[LAK] Hf3Pd (space group P4/mmm): volume = 20.9 Å^3/atom
[r²SCAN] BaMgO2 (space group P3121): lowest optical phonon frequency at Γ (imaginary shown as negative) = 85.04 cm^-1, ε∞ (isotropic average) = 3.401, n∞ (orientational average) = 1.844, signed birefringence (nε − nω) = 0.021
[r2SCAN+D3(BJ)-ATM] BaCF (space group C2/m): heat of formation = -2.18 eV atom⁻¹
[HSE06] ordered Cd0.25Hg0.75Te (space group I-42m), P = 1 GPa: volume = 34.4 Å^3/atom